Calculated properties

formula; system; method; remark; mean Bader charge ⟨q_Ge⟩ of its bonding partners before the recoil [e]
initially clean Ge(100)-p(2×2) (asymmetric dimers) with 3.1 HF/nm² added; recoil ejection of H from the surface, momentum imparted along the outward normal to H lying 0.12 Å below the uppermost atom and held to the surface by 1 H-Ge bond, 1.28 nm² surface cell at 0 K; DFT-r2SCAN; Bader's method divides the host's own bonds unreliably; 0.31